Calculated properties

Task: estimate the harmonic transition-state theory on rev-vdW-DF2 result for the decomposition of HCOOH* into COOH* and H* over Ru(0001) with MeCp preadsorbed at 1.9 × 10¹⁴ cm⁻² (1.59 nm² cell) (remark: this method missed its lab check on clean surfaces' barriers).
Answer: log10 k_fwd (s⁻¹) at 200 °C 11.1, log10 k_fwd (s⁻¹) at 300 °C 11.3, log10 k_fwd (s⁻¹) at 400 °C 11.5 and log10 of the backward rate constant in site⁻¹ s⁻¹ at 300 °C and unit coverages 2.6

Task: estimate the GGA-PBEsol result for W diffusion along the Σ11 (113)[1-10] symmetric tilt grain boundary in fcc Ir (remark: the same calculation in r2SCAN missed its lab check).
Answer: activation energy for diffusion along [1-10] (including any defect formation energy) 3.15 eV, activation energy for diffusion along [33-2] (including any defect formation energy) 4.53 eV, activation energy difference relative to bulk diffusion, along the easiest direction -2.01 eV and segregation-corrected activation energy difference, Qgb + E_seg − Q_bulk (easiest direction) -2.07 eV

Task: estimate the PBEsol on r²SCAN geometries result for Nb_Ti substitutional defect in amorphous Ti38B25N37 (mean over sites) (remark: not checked against measurements; a learned potential made the glass).
Answer: substitutional defect formation energy (bulk Nb and bulk Ti reservoirs) 1.07 eV

Q: What does B3LYP-D4/C-PCM with no outer waters give for [Mg(C2H7O7P2)(H2O)4]⁺(aq) (octahedral, singlet, ligand bound by 2 phosphoryl O, protonated at alcohol O and phosphoryl O ×3; ligand, in any protonation state: 1-hydroxyethane-1,1-diphosphonate)?
A: The minimum bond length between Mg and the ligand's phosphoryl O is 2.050 Å, the maximum Mg–O_phosphoryl distance is 2.086 Å, the minimum Mg–O(H2O) bond distance is 2.085 Å and the maximum Mg–O(water) bond length is 2.114 Å.

Q: What does ωB97X-D3(BJ) give for an intermediate of the gas-phase ligand exchange WOCl4 + Ga(CH3)3 → WO(CH3)Cl3 + Ga(CH3)2Cl (singlet, with both the old and the new bonds)?
A: The distance between the W and Cl atoms whose bond is broken in the reaction is 2.42 Å, the W–Cl Mayer BO (bond cleaved in the reaction) is 0.73, the distance between the Ga and C atoms whose bond is broken in the reaction is 2.07 Å, the Ga–C Mayer BO (bond cleaved in the reaction) is 0.67, the W–C distance (bond formed in the reaction) is 2.64 Å and the Mayer bond order (MBO) of the W–C bond created during the reaction is 0.41.

Task: estimate the RPBE//rev-vdW-DF2 result for the SiH4* → SiH3* + H* step on Co/Si-terminated CoSi(100) carrying 1.3 preadsorbed N,N'-diisopropylacetamidinate (iPr-amd) ligands per nm² (1.56 nm² cell, iPr-amd: N,N'-diisopropylacetamidinate) (remark: it may split as it lands; the saddle has no imaginary mode on a rigid slab; the saddle is mainly another motion than the bond's breaking).
Answer: activation barrier relative to the adsorbed reactant 0.03 eV

Q: What does r²SCAN give for the complex formed by a Be atom occupying a Ga lattice site and a S atom occupying an O lattice site (Be_Ga–S_O) in monoclinic gallium oxide (in its lowest form at each charge) (remark: not checked against measurements)?
A: The P_min (q = +1, EF at VBM), lowest principal value of the elastic dipole tensor Pij (P > 0 for expansion) is -7.7 eV, the elastic dipole tensor, middle principal component, q = +1, EF at VBM, positive if the defect expands the lattice is 4.1 eV and the most positive principal value of the elastic dipole tensor for charge state +1, Fermi level pinned at the VBM (positive for an expansive defect) is 12.0 eV.

Task: estimate the r²SCAN+rVV10 result for a single Bi adatom on bare GaAs(110).
Answer: nearest-neighbour distance to Ga at the saddle point for the most facile hop 2.81 Å, height above the topmost atom of the clean surface at the saddle point of the lowest-barrier hop 1.37 Å, net atomic charge from Bader analysis at the saddle of the easiest hop 0.24 e and magnitude of the adatom's Hirshfeld spin moment at the transition state of the lowest-barrier hop 0.48 μB

Q: What does r²SCAN+rVV10 give for the etch step (*C)3CH + O(g) → (*C)3C• + OH(g) (O• taking H) on diamond(111) with every top-layer C capped by a single H (0.88 nm² cell) (remark: the gas has taken charge in one state, which semilocal DFT tends to put too low)?
A: The zero-point energy contribution to the adsorption energy prior to reaction is 0 eV.

Task: estimate the r²SCAN+rVV10 result for a surface Al atom (bonded to H and 3 N; 0.1 Å above the adsorbate-free surface's top heavy atom) beside reacted SiH3(NiPr2) (split into C6H16NSi (on Al and N) and H (on Al)) on pristine AlN(10-10) (coverage 1.08 per nm²) (remark: other products may be lower).
Answer: r(Al-H) 1.61 Å, length of the shortest aluminum–nitrogen bond 1.88 Å and d_max(Al–N) 1.98 Å

Task: estimate the r²SCAN with HSE06 band edges result for a Br atom occupying a F lattice site (Br_F) in rhombohedral yttrium oxyfluoride [R-3m, #166] (in the growth that favours it most, with chemical potentials relative to the elements of -3.09 eV for Br and -6.04 eV for F) (remark: not checked against measurements).
Answer: ΔEf(q = +2) with the Fermi energy at the VBM 1.12 eV, ΔEf(q = 0) with the Fermi energy at the VBM 3.21 eV and defect formation energy with EF halfway between the VBM and CBM 3.21 eV

Task: estimate the DD-r²SCAN result for an O atom occupying an As lattice site (O_As) in B3 aluminum arsenide (net spin 0 μB at charge +1 and 1 μB at charge 0) (remark: such values missed their lab check).
Answer: luminescence band width at 0 K for capture of an electron by the defect with charge +1 0.15 eV and FWHM at 0 K of the luminescence from hole capture by a centre of charge 0 0.27 eV

Q: What does HSE06 on r²SCAN geometries give for an extra Ir atom in porous organosilicate glass (SiCOH) with two methyl groups to three Si (charge +1, Fermi level at mid-gap, mean over cells' lowest sites) (remark: not checked against measurements; the glass is a bond-switching model)?
A: The solution energy with a gas-phase Ir atom as reference is -2.53 eV.

Q: What does binary-encounter-Bethe (BEB) theory on G0W0 levels//ωB97X-D3(BJ) give for gaseous Sc(NH2)(NEtMe)2 (name: amidobis(ethylmethylamido)scandium) (remark: not checked against measurements)?
A: The maximum of the total ionization cross section σ_ion(E) for electron collisions is 30.9 Å² and the electron energy E_max at peak ionization cross section is 72 eV.

Q: What does LDA give for SrTiO3 (perovskite, 8 f.u. cell, 1 Pb in place of Sr) (stress-free, space group R3, pseudocubic axes a ≤ b ≤ c) (remark: not checked against measurements; the cell is polar, so this may be a frozen ferroelectric's response; omits the quantum motion that keeps real SrTiO3 non-polar; includes local shifts around the defects)?
A: The ionic polarization calculated from formal charges is 11.1 μC/cm2.

Task: estimate the r²SCAN+rVV10 + harmonic transition-state theory on rescaled rev-vdW-DF2 geometries and vibrations result for inward diffusion of O at the Si-terminated (021) face of the C49 phase of TiSi2 (axes a < c < b, the most weakly bound atom of an adsorbed layer of 4.9 O atoms/nm² (4 per cell), with the others left on the surface, from its most stable site on the surface to that up to 2.37 Å deep) (remark: not checked against measurements; the real surface would probably be partly covered by its own adatoms).
Answer: decadic logarithm of the 200 °C rate coefficient in s⁻¹ -12.0, decadic logarithm of the 300 °C rate coefficient in s⁻¹ -7.6 and decadic logarithm of the 400 °C rate coefficient in s⁻¹ -4.5

Task: estimate the rev-vdW-DF2 result for a bilayer of GaSe-type Ga2SSe (S-Ga-Ga-Se from the bottom) on H-MoTe2 in AbA BaaB stacking (sites lettered from the bottom, anions in capitals, strained to a common lattice) (remark: not checked against measurements; sensitive to the choice of valence shells).
Answer: interlayer separation measured between the facing planes of atoms 3.311 Å

Task: estimate the HSE06 on r²SCAN geometries result for Si3Ge in the P-4m2 structure with 6.25% substitution of Ge by Tl (7.5×10²⁰ cm⁻³) (ordered alloy, periodic array of neutral dopants, at the undoped r2SCAN lattice, no spin-orbit coupling) (remark: not checked against measurements).
Answer: v_doped/v_undoped (band velocity at the Fermi surface, supercell folding corrected) 0.99, unfolded spectral weight at the Fermi wave vector kF 71 %, contribution of thallium orbitals to the band on the Fermi surface (FS) 9.7 % and fraction of the band on the replaced host atom prior to doping, at the Fermi surface 2.1 %

Task: estimate the r²SCAN result for Hf on Si's site next to a vacancy of N in β-Si3N4 [P63/m] (on the N site with 3 Si neighbours at a mean 1.73 Å, net spin 1 μB at charge 0 and 0 μB at charge -1) (remark: such energies were too low in their lab check).
Answer: classical (Franck-Condon) emission energy for radiative electron capture at charge 0 1.86 eV, Franck-Condon photoionization energy for electron release from charge -1 3.31 eV, vertical emission energy for radiative capture of a hole by the defect in charge state -1 1.68 eV and Franck-Condon photoionization energy for hole release from charge 0 3.13 eV

Q: What does GGA-PBEsol give for the band of the bend of OH bonded to Si (mixed with the Si-O stretch of OH bonded to Si; motion of the slab's own bonds; the 2nd highest in wavenumber of 3 such; one mode per cell) at the reacting site before the step O-H* + (O)2Hf(C5H5)(NMe2)* → (O)3Hf(C5H5)* + HNMe2 (earlier: HfCp(NMe2)3 binds at O-H and loses NMe2 as HNMe2, then the grafted group loses NMe2 as HNMe2 to another O-H) on OH-terminated amorphous SiO2 (4.1 OH nm⁻²) (1.5 nm² cell) (remark: not checked against measurements; one small patch, and a learned potential made the glass; rough, from few k-points)?
A: The in-plane IR intensity per cell (x + y) is 17 km/mol.

Q: What does PBEsol on r²SCAN geometries give for Re migration by the vacancy mechanism in Mo3Si [Pm-3n] (on Mo's site, paired with a vacancy of Mo, rich limits set by the pure elements or spontaneous vacancies, ignoring other compounds) (remark: the same calculation in r2SCAN missed its lab check; diffusion in real samples may be far faster)?
A: The Mo-rich activation energy for diffusion via equilibrium vacancies is 5.21 eV and the Si-rich activation energy for diffusion via equilibrium vacancies is 4.72 eV.

Q: What does r²SCAN+rVV10 give for the reaction Si-O + H2O → Si-OH + H-O of one molecule with one Si-O bond in TiSi2O6 (amorphous) (at one 1.61 Å bond picked as typical, with the attacked Si bonded to 4 O, and the leaving O to 1 Si and 1 Ti at an angle of 139° to the bond, in the product) (remark: a learned potential made the glass; other bonds change too; the attacked bond doesn't fully break)?
A: The r(Si_attacked–O_leaving) is 1.81 Å, the Si–O distance (attacked atom to the molecule's O) is 1.78 Å, the O(molecule)–H(transferred) distance is 3.15 Å and the distance between the leaving-group oxygen and the transferring hydrogen is 0.98 Å.

Q: What does PBEsol on r²SCAN geometries give for Ta migration by the vacancy mechanism in RhAl [Pm-3m] (on Al's site, paired with a vacancy of Al) (remark: not checked against measurements; may not be converged with the cell's size)?
A: The binding energy of the solute–vacancy pair (positive values mean binding) is 0.23 eV.

Q: What does harmonic transition-state theory on r²SCAN+rVV10//rev-vdW-DF2 give for the reaction Ni(iPr-amd)* + H* → Ni* + HiPr-amd* on Ni/Si-terminated NiSi(010) (axes b < a < c) (HiPr-amd: N,N'-diisopropylacetamidine, iPr-amd: N,N'-diisopropylacetamidinate) (remark: the same calculation in rev-vdW-DF2 missed its lab check on barriers)?
A: The lg(kf/s⁻¹) at 200 °C, site-normalised, unit coverages is -4.1, the lg(kf/s⁻¹) at 300 °C, site-normalised, unit coverages is -1.1, the lg(kf/s⁻¹) at 400 °C, site-normalised, unit coverages is 1.1 and the log10 of the backward rate constant in site⁻¹ s⁻¹ at 300 °C and unit coverages is 3.6.

Task: estimate the HSE06 on r²SCAN geometries result for a Ga atom (bonded to 4 O at 1.83 to 1.88 Å) in amorphous In-Ga oxide (In:Ga = 1:2) (defect-free, quenched sample 7) (remark: such values missed their lab check; a learned potential made the glass).
Answer: ⁷¹Ga NMR quadrupolar coupling parameter C_Q 23.9 MHz

Task: estimate the HSE06 result for interstitial O near the interface of amorphous SiO2 on amorphous InGaZnO4 (3.7 Å into the amorphous InGaZnO4 from interface 1, bonded to 1 O at charge +2, bonded to 2 Ga + 1 In at charge -2) (remark: one site in one model; a metastable level; includes a wider rearrangement of the stack; the defect moves or rebonds away from this site; its depth differs with its charge; this method missed its lab check).
Answer: Fermi level above the amorphous InGaZnO4 VBM at which charge states +1 and 0 have equal formation energy 1.19 eV, (+1/0) charge transition level below the CBM of amorphous InGaZnO4 1.44 eV, Fermi level above the amorphous SiO2 VBM at which charge states +1 and 0 have equal formation energy 1.56 eV and (+1/0) charge transition level below the CBM of amorphous SiO2 5.91 eV

Q: What does r²SCAN give for an O atom (of a hydroxyl; neighbours Ga at 2.00 Å (which has 5 O), In at 2.22 Å (6 O), In at 2.32 Å (5 O); H at 0.991 Å; 0.99 Å from the defect) at interstitial H (charge +1; as a hydroxyl; nearest metals Ga at 2.5 Å, Ga at 2.6 Å, In at 2.8 Å, Ga at 2.8 Å and In at 2.9 Å) in amorphous In-Ga mixed oxide with a molar In-to-Ga ratio of 1:5 (remark: such values missed their lab check; a learned potential made the glass)?
A: The electric quadrupole coupling constant C_Q of the O-17 nucleus is -5.00 MHz and the EFG asymmetry parameter η is 0.80.

Q: What does LAK on r²SCAN geometries give for a Ga atom (bonded to 4 O; 3.67 Å from the defect) at an O vacancy holding one H (charge -1; as H on metal; the missing O was bonded to 1 In, 1 Ga and 1 Zn; nearest metals In at 1.9 Å, Ga at 2.0 Å, Zn at 2.4 Å, In at 2.5 Å and Ga at 3.0 Å) in In-Ga-Zn oxide (amorphous, 3:2:1 metal atomic ratio) (remark: such values missed their lab check; a learned potential made the glass; it may ionize in a larger cell; metals trap two of the electrons, and in HSE06 such forms are almost never as stable as charge +1; includes a lasting rearrangement of the glass)?
A: The ⁷¹Ga NMR quadrupolar coupling parameter C_Q is -15.8 MHz.

Task: estimate the r²SCAN result for an O atom (bonded to 4 In; 2.46 Å from the defect) at interstitial H (charge -1; as H on metal; nearest metals In at 1.9 Å, In at 2.0 Å, In at 2.9 Å, In at 3.3 Å and In at 3.4 Å) in a-In2O3 (remark: such values missed their lab check; a learned potential made the glass; the structure isn't a minimum in HSE06; usually not the lowest form at this charge).
Answer: electric quadrupole coupling constant C_Q of the O-17 nucleus 1.82 MHz and EFG asymmetry parameter η 0.70

Task: estimate the rev-vdW-DF2//r²SCAN+rVV10 result for the etch reaction Ni(s) + 2 HCl(g) + PMe3(g) → NiCl2(PMe3)(g) + H2(g) of crystalline Ni [Fm-3m] (remark: only r2SCAN+rVV10 has a lab check's verdict; a structure isn't fully relaxed; another spin state is close in energy).
Answer: overall reaction energy, normalised to the number of atoms removed -0.51 eV

Q: What does PBEsol on HSE06 geometries give for the complex formed by a Si atom occupying an Al lattice site and a Zr atom occupying an Al lattice site (Si_Al–Zr_Al) in corundum (alumina) (charge -1, spin 1/2, about C1 symmetry, nucleus: Al with 6 O at 1.73 to 2.03 Å, 2.89 Å from the atom with the most spin) (remark: this charge is never the stable one; the isotropic part lacks core polarization)?
A: The isotropic hyperfine parameter a for ²⁷Al is 46.2 MHz and the axial part b of the aluminum-27 hyperfine interaction (A∥ = A_iso + 2b) is 0.71 MHz.

Q: What does harmonic transition-state theory on r²SCAN+rVV10//rev-vdW-DF2 give for hydrogen-assisted abstraction MoF5* + H* → MoF4* + HF* on Mo(110) precovered with 10.7 H per nm² (1.12 nm² cell) (remark: the same calculation in rev-vdW-DF2 missed its lab check on clean surfaces' barriers; an adsorbed state may be short-lived; only an estimate, as no saddle converged; may be too fast, as any rise to the separated fragments isn't counted)?
A: The lg(kf/s⁻¹) at 200 °C, site-normalised, unit coverages is -5.7, the lg(kf/s⁻¹) at 300 °C, site-normalised, unit coverages is -2.2 and the lg(kf/s⁻¹) at 400 °C, site-normalised, unit coverages is 0.2.